Computed values

Ta-decorated Σ7(321)/[1̄11] STGB in fcc-Rh, GB solute coverage = 1.23 atoms nm⁻² | r2SCAN (remark: this method missed its lab check) | minimum segregation energy over all sites, relative to the most stable bulk Rh site (negative if bound) -0.06 eV